Si3As4 (space group P-43m) (uniaxial strain ε = -1.5% along [111]) was studied in DFT-PBEsol, where its volume per atom equals 21.0 Å^3/atom.